Simulation summary

HSE06+rVV10 on r2SCAN+rVV10 geometries predicts that one V atom on free-standing graphene with a six-atom hole (one ring) whose 6 rim atoms each carry one H (remark: the same calculation in r2SCAN+rVV10 missed its lab check) has a binding energy (at its deepest site, against the free atom, positive if bound) of 1.32 eV, an energy relative to the free atom (at the transition state for passing through) of 0.16 eV, an energy relative to an adatom on the pristine sheet (at its deepest site) of -0.56 eV and an energy relative to an adatom on the pristine sheet (at the transition state for passing through) of 0.92 eV. DFT-r2SCAN predicts that the In-Zn pair (In on Ag's site and Zn on Ag's site) in Ag [Fm-3m] (108-site supercell) (remark: this method missed its lab check on indium's pairs in Cu and Ag) has a binding energy (of the most stable configuration found, positive if they attract) of 0.008 eV. r2SCAN+rVV10 predicts that one Li atom on a substrate-free 1H-MoSe2 single layer with an isolated Se vacancy in the upper atomic plane of Se (remark: this method missed its lab check) has a binding energy (at its deepest site, against the free atom, positive if bound) of 2.63 eV, an energy relative to bulk Li (at its deepest site) of -1.01 eV and an energy relative to an adatom on the pristine sheet (at its deepest site) of -1.03 eV. DFT-r2SCAN gives the substitutional Al-Al pair on Rh sites in Rh [Fm-3m, no. 225] (108-site supercell, pair separation 2.82 Å, lattice-site separation 2.69 Å, 4 common host neighbors) (remark: this method missed its lab check on indium's pairs in Cu and Ag) a binding energy (positive if they attract) of -0.177 eV. r2SCAN+rVV10 gives one Li atom on free-standing graphene with a six-atom hole (one ring) whose 6 rim atoms each carry one F (remark: this method missed its lab check) a binding energy (at its deepest site, against the free atom, positive if bound) of 3.03 eV, an energy relative to bulk Li (at its deepest site) of -1.41 eV and an energy relative to an adatom on the pristine sheet (at its deepest site) of -1.64 eV. DFT-r2SCAN gives the C-O pair (interstitial C and O off-centre on a vacant Ir site) in Ir [Fm-3m] (108-site supercell) (remark: not checked against measurements; may include binding to the vacancy beside O; the interaction reaches far, so further shells and periodic images may matter) a binding energy (of the most stable configuration found, positive if they attract) of 1.238 eV. r2SCAN+rVV10 gives one Pt atom on free-standing graphene with a six-atom hole (one ring) (remark: this method missed its lab check) a binding energy (at its deepest site, against the free atom, positive if bound) of 8.36 eV, an energy relative to bulk Pt (at its deepest site) of -2.25 eV and an energy relative to an adatom on the pristine sheet (at its deepest site) of -6.61 eV. r2SCAN+rVV10 predicts that one hafnium atom on a suspended hexagonal BN single layer with one nitrogen monovacancy (remark: this method missed its lab check; a lower state that displaces an atom of the sheet isn't counted) has a binding energy (at its deepest site, against the free atom, positive if bound) of 3.82 eV, an energy relative to bulk Hf (at its deepest site) of 2.87 eV and an energy relative to an adatom on the pristine sheet (at its deepest site) of -2.96 eV. r2SCAN+rVV10 gives individual Fe atom on a free-standing 1H-MoTe2 monolayer in which O occupies one Te site of the upper Te plane (remark: this method missed its lab check) a binding energy (at its deepest site, against the free atom, positive if bound) of 2.71 eV, an energy relative to the free atom (at the transition state for passing through) of -1.40 eV, an energy relative to bulk Fe (at its deepest site) of 2.18 eV, an energy relative to bulk Fe (at the transition state for passing through) of 3.48 eV, an energy relative to an adatom on the pristine sheet (at its deepest site) of -1.17 eV and an energy relative to an adatom on the pristine sheet (at the transition state for passing through) of 0.14 eV. PBEsol on rescaled r2SCAN geometries predicts that the Ru-N pair (Ru on Al's site and interstitial N) in Al [Fm-3m] (108-site supercell, 3.45 Å apart, sharing 2 host neighbours, N beside 4 Al) (remark: not checked against measurements; takes r2SCAN's k-mesh correction, which is too large for this functional; may not be converged with the k-mesh) has a binding energy (positive if they attract) of 0.019 eV. r2SCAN+rVV10 predicts that one ruthenium atom on a suspended hexagonal BN single layer with one nitrogen monovacancy (remark: this method missed its lab check) has a binding energy (at its deepest site, against the free atom, positive if bound) of 6.19 eV, an energy relative to the free atom (at the transition state for passing through) of -2.21 eV, an energy relative to bulk Ru (at its deepest site) of 0.48 eV, an energy relative to bulk Ru (at the transition state for passing through) of 4.46 eV, an energy relative to an adatom on the pristine sheet (at its deepest site) of -5.30 eV and an energy relative to an adatom on the pristine sheet (at the transition state for passing through) of -1.33 eV. r2SCAN+rVV10 gives Fe single atom + 2 V_Se2 (adjacent columns) in free-standing 1H-WSe2 monolayer (remark: this method missed its lab check) a binding energy (at its deepest site, against the free atom, positive if bound) of 4.22 eV, an energy relative to the free atom (at the transition state for passing through) of -3.07 eV, an energy relative to bulk Fe (at its deepest site) of 0.66 eV, an energy relative to bulk Fe (at the transition state for passing through) of 1.82 eV, an energy relative to an adatom on the pristine sheet (at its deepest site) of -2.93 eV and an energy relative to an adatom on the pristine sheet (at the transition state for passing through) of -1.78 eV. r2SCAN+rVV10 gives one Co atom on free-standing monolayer GaS with one S vacancy in the upper face (remark: this method missed its lab check) a binding energy (at its deepest site, against the free atom, positive if bound) of 4.94 eV, an energy relative to the free atom (at the transition state for passing through) of -1.81 eV, an energy relative to bulk Co (at its deepest site) of -0.04 eV, an energy relative to bulk Co (at the transition state for passing through) of 3.09 eV, an energy relative to an adatom on the pristine sheet (at its deepest site) of -3.13 eV and an energy relative to an adatom on the pristine sheet (at the transition state for passing through) of 0.00 eV. rev-vdW-DF2 on r2SCAN+rVV10 geometries gives one Cu atom on free-standing monolayer 1H-MoS2 with two S vacancies, one in each face and as close as they can be, at 6% biaxial tension (remark: the same calculation in r2SCAN+rVV10 missed its lab check) a binding energy (at its deepest site, against the free atom, positive if bound) of 3.32 eV, an energy relative to the free atom (at the transition state for passing through) of -3.09 eV, an energy relative to an adatom on the pristine sheet (at its deepest site) of -1.35 eV and an energy relative to an adatom on the pristine sheet (at the transition state for passing through) of -1.12 eV. HSE06+rVV10 on r2SCAN+rVV10 geometries predicts that one Al atom on free-standing monolayer 1H-MoS2 with a 21.8° tilt boundary of pentagons and heptagons, with S-S bonds (remark: the same calculation in r2SCAN+rVV10 missed its lab check) has a binding energy (at its deepest site, against the free atom, positive if bound) of 4.44 eV and an energy relative to an adatom on the pristine sheet (at its deepest site) of -2.76 eV. r2SCAN+rVV10 predicts that K single atom + 2 V_Se2 (adjacent columns) in free-standing 1H-MoSe2 monolayer (remark: this method missed its lab check) has a binding energy (at its deepest site, against the free atom, positive if bound) of 3.08 eV, an energy relative to the free atom (at the transition state for passing through) of -1.29 eV, an energy relative to bulk K (at its deepest site) of -2.15 eV, an energy relative to bulk K (at the transition state for passing through) of -0.37 eV, an energy relative to an adatom on the pristine sheet (at its deepest site) of -1.46 eV and an energy relative to an adatom on the pristine sheet (at the transition state for passing through) of 0.32 eV. RPBE on r2SCAN+rVV10 geometries gives Ti/GaS monolayer with one upper-face S monovacancy (one Ti atom, no substrate) (remark: the same calculation in r2SCAN+rVV10 missed its lab check; a lower state that displaces an atom of the sheet isn't counted) a binding energy (at its deepest site, against the free atom, positive if bound) of 3.95 eV and an energy relative to an adatom on the pristine sheet (at its deepest site) of -2.99 eV. rev-vdW-DF2 on r2SCAN+rVV10 geometries gives an Ru atom adsorbed on free-standing defective graphene with a tetravacancy, one C and its first-neighbour shell being absent (remark: the same calculation in r2SCAN+rVV10 missed its lab check) a binding energy (at its deepest site, against the free atom, positive if bound) of 5.64 eV and an energy relative to an adatom on the pristine sheet (at its deepest site) of -3.81 eV. HSE06+rVV10 on r2SCAN+rVV10 geometries predicts that single Mo atom on unsupported 1H-phase WSe2 monolayer with one W atom removed (remark: the same calculation in r2SCAN+rVV10 missed its lab check) has a binding energy (at its deepest site, against the free atom, positive if bound) of 12.59 eV, an energy relative to the free atom (at the transition state for passing through) of -4.20 eV, an energy relative to an adatom on the pristine sheet (at its deepest site) of -11.84 eV and an energy relative to an adatom on the pristine sheet (at the transition state for passing through) of -3.44 eV. HSE06+rVV10 on r2SCAN+rVV10 geometries predicts that Cr single atom + 2 V_Se2 (adjacent columns) in free-standing 1H-MoSe2 monolayer (remark: the same calculation in r2SCAN+rVV10 missed its lab check) has a binding energy (at its deepest site, against the free atom, positive if bound) of 3.11 eV, an energy relative to the free atom (at the transition state for passing through) of -2.63 eV, an energy relative to an adatom on the pristine sheet (at its deepest site) of -2.08 eV and an energy relative to an adatom on the pristine sheet (at the transition state for passing through) of -1.60 eV. r2SCAN+rVV10 gives one K atom on free-standing graphene with a divacancy (remark: this method missed its lab check) a binding energy (at its deepest site, against the free atom, positive if bound) of 2.42 eV, an energy relative to the free atom (at the transition state for passing through) of 4.46 eV, an energy relative to bulk K (at its deepest site) of -1.50 eV, an energy relative to bulk K (at the transition state for passing through) of 5.38 eV, an energy relative to an adatom on the pristine sheet (at its deepest site) of -0.97 eV and an energy relative to an adatom on the pristine sheet (at the transition state for passing through) of 5.92 eV. rev-vdW-DF2 predicts that lone In atom on a substrate-free pristine 1H-TaS2 single layer (remark: the same calculation in r2SCAN+rVV10 missed its lab check) has a binding energy (at its deepest site, against the free atom, positive if bound) of 3.19 eV, an energy relative to the free atom (at the transition state for passing through) of 2.40 eV, an energy relative to bulk In (at its deepest site) of -0.76 eV and an energy relative to bulk In (at the transition state for passing through) of 4.82 eV. DFT-r2SCAN gives the C–C complex, with each C sitting off-centre in its own Ni vacancy, in NiAl [Pm-3m, no. 221] (CsCl-type, 108-site supercell, C–C distance 1.39 Å, lattice-site separation 2.86 Å, 2 shared host neighbors, one C coordinated by 1 Ni and 4 Al, the other by 4 Al) (remark: not checked against measurements; the lone C has another site of nearly the same energy; may include binding to the vacancy beside C) a binding energy (positive if they attract) of 1.523 eV. HSE06+rVV10 on r2SCAN+rVV10 geometries gives an isolated W atom on suspended defect-free single-layer h-BN, strained 4% biaxially in tension (remark: the same calculation in r2SCAN+rVV10 missed its lab check) a binding energy (at its deepest site, against the free atom, positive if bound) of 0.40 eV and an energy relative to the free atom (at the transition state for passing through) of 2.91 eV.